Simulation summary

At the rev-vdW-DF2 level, Co(CH3CH(CH2)NC(CH3)NCH(CH3)CH3) adsorbed on Co/Si-terminated CoSi(100) precovered with 15.4 Si per nm² (1.56 nm² cell) (remark: this method missed its lab check on clean surfaces; the surface itself rearranges; the layer rearranges into a higher form than its reference, and a lower one may exist; the layer is metastable; it binds differently on the clean surface) shows a change in adsorption energy relative to the clean surface (positive = weaker binding) of -1.07 eV.
According to DFT (r2SCAN), boron replacing gallium at the arsenic core of the Lomer edge dislocation in GaAs [No. 216] (Burgers vector 1/2⟨110⟩, line along ⟨110⟩, glide plane (001), core structure: 5/7 ring, one defect per 16.0 Å of line) (remark: the crystal between the cell's cores is strongly sheared) has a d<sub>NN</sub>(B), bulk, q = 0 of 2.17 Å, a Löwdin atomic charge on B in the bulk (q = 0) of -0.37 e and a V<sub>rel</sub> in bulk (charge state 0) of -21.4 Å3.
At the DFT (r2SCAN) level, an In atom (bonded to 5 O; to 6 O without the defect; 3.60 Å from the defect) at interstitial H (charge -1; as a hydroxyl; nearest metals In at 2.4 Å, Zn at 2.5 Å, In at 2.7 Å, In at 2.9 Å and In at 2.9 Å) in amorphous InZnO_x (In/Zn = 5/1) (remark: such values missed their lab check, which had only other elements; a learned potential made the glass; it may ionize in a larger cell; metals trap two of the electrons, and in HSE06 such forms are almost never as stable as charge +1; the sign means little, as η is near 1) shows a ¹¹⁵In C_Q of 89 MHz and a quadrupolar asymmetry parameter η<sub>Q</sub> of 0.90.
According to r2SCAN molecular dynamics, one impact of a neutral 25 eV Ar atom on β-Si3N4(0001) with 6.0 NH2 and 6.0 NH per nm², after 4.0 exchanges per nm² of NH2 for F (incident along the normal, aimed at a point 0.1 Å from the highest Si atom, on a line that passes 0.54 Å from H 0.8 Å above the top and 0.95 Å from N at the top, slab at 0 K) (remark: not checked against measurements; a longer run might end differently; one trajectory, not a mean) has a N<sub>broken</sub> (slab bonds, final) of 0.00.
At the TASK level, interstitial C near the interface of SiO2 on 4H-SiC(1-100) (1.2 Å into the amorphous SiO2 from interface 2, bonded to 1 C + 3 Si at charge +2, bonded to 4 Si at charge -2) (remark: one site in one model; one charge is only metastable; includes a wider rearrangement of the stack; its rebonding leaves an atom further out short of a bond; the defect moves or rebonds away from this site; its depth differs with its charge; the same calculation in HSE06 missed its lab check) shows a defect level (+2/+1) above E<sub>V</sub> of 4H-SiC of -0.39 eV.
At the HSE06 on r2SCAN geometries level, a Zn atom (neighbours O at 1.90, 2.02 and 2.05 Å; H at 1.60 Å; nearest metal Zn at 2.92 Å; 1.6 Å from the defect) at interstitial H (charge -1; as H on metal; nearest metals Zn at 1.6 Å, In at 2.2 Å, Zn at 2.4 Å, In at 3.1 Å and Zn at 3.1 Å) in amorphous InZnO_x (In/Zn = 1/2) (remark: such values missed their lab check; a learned potential made the glass; usually not the lowest form at this charge) shows a ⁶⁷Zn C_Q of -24.7 MHz and a quadrupolar asymmetry parameter η<sub>Q</sub> of 0.69.
At the RPBE on rescaled rev-vdW-DF2 geometries level, Ta substituting for one Al atom at a depth of 2.9 Å in Al-terminated NiAl(100) (remark: the same calculation in rev-vdW-DF2 missed its lab check on pure metals; the clean slab may be magnetic) shows a Ta-for-Al substitution energy vs. solid tantalum and aluminum of 1.25 eV.
According to HSE06 on r2SCAN+rVV10 geometries, wurtzite GaN with Zn on 16.7% of the cation sites and Ti on 16.7% of the cation sites ((0001) film at -2% biaxial strain, one quasi-random Ga32Zn8Ti8N48 cell, lowest unconstrained path found for polarization reversal in 48 formula units) (remark: not checked against measurements) has a transition-state energy for polarization switching, relative to the initial polar state of 98.4 meV per formula unit.
According to RPBE on rescaled r2SCAN geometries, an isolated [100] nanowire with a diameter of 1.15 nm, made of HfAl<sub>3</sub> [No. 139] (D0_22, 24-atom repeat unit (Al<sub>18</sub>Hf<sub>6</sub>)) (remark: partly reconstructed from the ideal cut) has a Fermi-level DOS per atom of 0.558 states/(eV atom).
According to r2SCAN+rVV10//rev-vdW-DF2, the reaction cyclo[C(CHCH2)CHCHCHCH]* → cyclo[C(CCH2)CHCHCHCH]* + H* on Ni-terminated δ-Ni2Si(100) (axes b < a < c) precovered with 15.3 Si per nm² (slab area 1.05 × 10⁻¹⁴ cm² per cell) (remark: not checked against measurements; the surface itself rearranges) has an energy change of the surface reaction, each species adsorbed on its own of 0.33 eV.
According to DFT (PBEsol), Mg_6 cluster adsorbed on Rh(111) (most stable 3D or vertical isomer) has a minimum Mg-Mg interatomic distance in the cluster of 2.97 Å, a shortest distance to a surface Rh atom of 2.55 Å, a net Bader charge of the cluster of 4.96 e, a Hirshfeld net spin population N↑ − N↓ of the cluster of 0.0 μB and an E<sub>adh</sub> (vs. isolated cluster at its as-adsorbed geometry, positive if bound) of 12.02 eV.
At the DD-PBE0 on HSE06 geometries level, fluorine at the oxygen position adjacent to titanium at the hafnium position in zircon-type HfSiO<sub>4</sub> (charge state -1, S = 1, approximately Cs symmetry) shows an integrated spin density summed over all F sites of 0.03 electrons, an integrated spin density summed over all Hf sites of 0.02 electrons, an integrated spin density summed over all O sites of 0.19 electrons, an integrated spin density summed over all Si sites of 0.02 electrons and an integrated spin density summed over all Ti sites of 1.74 electrons.
At the rev-vdW-DF2//r2SCAN+rVV10 level, the ligand transfer F* + Htfac → tfac* + HF (tfac = trifluoroacetylacetonate), which hands tfac to a top Li atom (originally bonded to 5 F) on (100)-oriented LiF surface (periodic surface cell, 1.18 nm² in area) (remark: r2SCAN+rVV10 missed its lab check on barriers; a higher saddle may lie on the way; a lower path may exist; includes a rearrangement after desorption; the barrier may be largely the molecule's release from another site; the saddle may be that of another motion) shows an overall activation energy with desorption included, taken as the largest climb from any state to a later one of 1.85 eV.
At the DFT (r2SCAN) level, an O atom (neighbours Zn at 1.89 Å (which has 4 O), Zn at 1.94 Å (4 O), Zn at 1.96 Å (3 O), Zn at 2.04 Å (5 O); 2.79 Å from the defect) at interstitial H (charge -1; as H on metal; nearest metals Zn at 1.7 Å, Zn at 1.7 Å, Zn at 2.9 Å, Zn at 3.1 Å and Zn at 3.2 Å) in amorphous InZnO_x (In/Zn = 1/5) (remark: not checked against measurements; a learned potential made the glass; usually not the lowest form at this charge; without the cell's charged background, about 0.2 eV higher per unit of positive charge; with the core hole its sign may differ) shows an O 1s binding energy shift without final-state effects, relative to the O average in the defect-free film of -0.42 eV and a defect-induced initial-state shift in the O 1s binding energy of the same atom of -0.72 eV.
At the hybrid DFT (HSE06) level, a vacancy of Ga in zinc-blende GaP [F-43m] (net spin 1 μB at charge -2 and 0 μB at charge -3) (remark: from an extrapolated curve; such barriers missed their lab check, and real ones can be far lower) shows a classical barrier for electron capture at charge state -2 (configuration-coordinate diagram) of 0.55 eV and a ΔE<sub>b</sub> for hole capture, q = -3 (classical, from potential energy curves along the configuration coordinate) of 1.50 eV.
According to optB88-vdW//rev-vdW-DF2, IrF<sub>6</sub> adsorbed on the Ir(100) surface (remark: the same calculation in rev-vdW-DF2 missed its lab check) has an adsorption energy (negative values indicate binding) of -2.58 eV and an E<sub>f</sub> [reference phases: Ir(s), HF(g), H<sub>2</sub>(g)] of 3.01 eV.
According to G0W0@ωB97X-D3(BJ)//ωB97X-D3(BJ), gaseous InH2(NEtMe) (name: (ethylmethylamido)dihydridoindium) (remark: not checked against measurements) has a binding energy of occupied level 2, counted from the highest, with levels of like energy grouped of 10.6 eV, a binding energy of occupied level 3, counted from the highest, with levels of like energy grouped of 10.7 eV, a binding energy of occupied level 4, counted from the highest, with levels of like energy grouped of 12.4 eV, a binding energy of occupied level 5, counted from the highest, with levels of like energy grouped of 12.6 eV, a binding energy of occupied level 6, counted from the highest, with levels of like energy grouped of 13.4 eV and a binding energy of occupied level 7, counted from the highest, with levels of like energy grouped of 13.6 eV.
At the TASK on r2SCAN geometries level, AlAs (F-43m) at a substitutional Be doping level of 6.8×10²⁰ cm⁻³ (Al-site dopant fraction x = 3.12%) (regularly spaced neutral dopants, constrained to the pristine r2SCAN cell, no SO coupling) (remark: not checked against measurements) shows a Fermi velocity relative to that of the undoped band, corrected for supercell zone folding of 1, a spectral weight of the unfolded band at the Fermi surface of 96 %, a Be-projected weight of the band at E<sub>F</sub> of 1.1 % and a projection of the pristine host band onto the atom the dopant replaces, at the Fermi surface of 0.5 %.
According to hybrid DFT (HSE06), sulfur at the oxygen position adjacent to a native oxygen interstitial in α-quartz SiO<sub>2</sub> [No. 154] (charge -1, spin 1/2, about C1 symmetry, nucleus: O with 2 Si at 1.61 to 1.62 Å, 2.8 Å from the atom with the most spin) (remark: this charge is never the stable one) has a site-projected net spin of p character (PAW sphere) of 0.010 electrons.
At the DFT (r2SCAN) level, O vacancy with added H near the amorphous Al<sub>2</sub>O<sub>3</sub>/amorphous SiO<sub>2</sub> interface (a-Al<sub>2</sub>O<sub>3</sub> side of interface 2, d = 1.2 Å) (remark: one site in one model; this method missed its lab check) shows a r(Si-H) at charge +1 of 1.465 Å, a silicon–hydrogen harmonic stretching wavenumber, charge state +1 of 2305 cm⁻¹, an anharmonic ν̃(Si–H) stretch, charge state +1 of 2236 cm⁻¹, a harmonic vibrational frequency of the Si-D stretch, charge +1 of 1658 cm⁻¹ and an anharmonic Si-D stretch wavenumber at charge state +1 of 1622 cm⁻¹.
At the rev-vdW-DF2 level, H adsorbed on the Si-terminated (112) surface of tetragonal WSi<sub>2</sub> with 12.1 preadsorbed O atoms per nm² (slab area 1.24 × 10⁻¹⁴ cm² per cell) (remark: the surface itself rearranges; the layer rearranges into a higher form than its reference, and a lower one may exist; may include a further rebuilding of the surface) shows a minimum adsorbate–surface H–W distance of 1.78 Å.
According to DFT (r2SCAN), an O atom (bonded to 4 In; 3.43 Å from the defect) at an O vacancy holding one H (charge +1; as H on metal; the missing O was bonded to 4 In; nearest metals In at 2.1 Å, In at 2.1 Å, In at 2.4 Å, In at 2.5 Å and In at 3.5 Å) in amorphous In2O3 (remark: such values missed their lab check; a learned potential made the glass) has a C_Q(¹⁷O) of 1.21 MHz and a quadrupolar asymmetry parameter η<sub>Q</sub> of 0.80.
According to LAK on r2SCAN geometries, AlAs (F-43m) with Zn on 1.56% of the Al sites (3.4×10²⁰ cm⁻³) (periodic array of neutral dopants, at the undoped r2SCAN lattice, no spin-orbit coupling) (remark: the same calculation in HSE06 missed its lab check) has an optical effective mass m*<sub>opt</sub> (undoped host, rigid bands, same hole concentration) of 0.553 m_e and an unscreened plasma energy of the undoped host in the rigid-band approximation at the same hole concentration of 0.923 eV.
According to binary-encounter-Bethe (BEB) theory on G0W0 levels//ωB97X-D3(BJ), gaseous BF2I (name: difluoroiodoborane) (remark: not checked against measurements) has an electron energy at the ionization cross section maximum of 76 eV.
At the DFT (r2SCAN) level, cleavage on the (101) plane of IrSi [Pnma] (MnP-type structure, axes b < a < c, cut between atomic planes 0.98 Å apart, with Si outermost on both sides) shows a bonds cut per unit area of the cleavage plane of 44.1 per nm² and an elastic stiffness C′_33 (x′_3 along the plane normal) of 416 GPa.
At the LAK on r2SCAN geometries level, a Zn atom (bonded to 4 O; 2.94 Å from the defect) at an O vacancy with one H 3.9 Å away (charge -1; as H on metal; the missing O was bonded to 4 Zn; the metals nearest to the vacant site are Zn at 1.6 Å, Zn at 1.8 Å, Zn at 1.9 Å, Zn at 2.1 Å and Zn at 2.9 Å) in amorphous GaZnO_x (Ga/Zn = 1/2) (remark: such values missed their lab check; a learned potential made the glass; it may ionize in a larger cell; metals trap two of the electrons, and in HSE06 such forms are almost never as stable as charge +1) shows a ⁶⁷Zn C_Q of 19.1 MHz.
At the DFT (r2SCAN) level, the molecular O<sub>2</sub> interstitial defect in amorphous GaZnO (Ga/Zn = 1/1) (located by a void, where at net charge 0 it sits as triplet molecular O<sub>2</sub>, one end forming a 2.33 Å Zn–O bond and the other O free of metal bonds) (remark: a learned potential made the glass; not checked against measurements, and a related check on crystals missed; one site in one model) shows a (1-/0) CTL below the CBM of 0.99 eV.
According to r2SCAN+rVV10 on rev-vdW-DF2 geometries, an ordered monolayer of the alkene C8H8 (C-H* + R-CH=CH2 → C-CH2CH2R*, R = phenyl) on H-terminated diamond(111), with one H on each top C atom (3.65 molecules/nm², 1 per cell) (remark: this kind of calculation missed its lab check; such changes were mostly too negative) has a work function shift ΔΦ on coating (vacuum-level step, excluding band bending) of 0.00 eV.
According to DFT (r2SCAN), diffusion of the pair of substitutional Ti and a vacancy on Si sites in bulk C11b MoSi2 (remark: not checked against measurements) has an E<sub>mig</sub> of 1.11 eV.
According to optB88-vdW//rev-vdW-DF2, the reaction of adsorbed BH<sub>3</sub> with adsorbed Cl to give adsorbed BH<sub>2</sub> and adsorbed HCl on Ru(0001) pre-covered with 5.9 Cl atoms per nm² (slab area 1.02 × 10⁻¹⁴ cm² per cell) (remark: not checked against measurements) has an energy change of the surface reaction, each species adsorbed on its own of 0.71 eV.
According to transition-state theory on r2SCAN+rVV10, the reaction Si-O + HBr → Si-Br + H-O of one molecule with one Si-O bond in amorphous silicon oxyfluoride (SiOF) whose F atomic fraction is 7% (represented by Si<sub>36</sub>F<sub>8</sub>O<sub>68</sub>) (at one Si–O bond (1.62 Å) chosen for its low-lying transition state, where the attacked Si has 1 F and 3 O neighbors and the leaving O has 2 Si neighbors and a bond angle of 133°) (remark: not checked against measurements; the glass is a bond-switching model; rough, as the saddle's unstable mode wasn't resolved; no tunnelling or back reaction) has a common logarithm of the preexponential factor A in s⁻¹ (T = 25 °C, zero-point contribution included) of 9.9, a log10(k/s⁻¹) at 400 °C, with the molecule already next to the bond of 0.4, a log10 of the number of reactions per bond per second at 400 °C when equilibrated with the gas at 1 bar of -3.1, a common logarithm of the preexponential factor A in s⁻¹ (T = 400 °C, zero-point contribution included) of 10.3, a log10(k/s⁻¹) at 900 °C, with the molecule already next to the bond of 4.7 and a log10 of the number of reactions per bond per second at 900 °C when equilibrated with the gas at 1 bar of 0.4.
According to r2SCAN + Landauer transport, the Mg-decorated Σ3(111)/[1-10] coherent twin GB in fcc-Al (substituted for Al, areal solute concentration 1.21 atoms/nm²) (remark: this method missed its lab check on pure metals' clean boundaries; the solute hardly binds there; the solute's site lies off the boundary plane; may not be converged) has an additional specific resistance due to the solute of 0.007 fΩ m², a RA product of 0.143 fΩ m², a mean electron reflectivity of 16.7 % and a Landauer conductance per unit area of 1.165 ×10¹⁵ S/m².